rhombohedral Mg4SSe3 [R3m] by r²SCAN+rVV10 => valence-band hole effective mass within the ab plane 1.3 m_e, mh* along c 36 m_e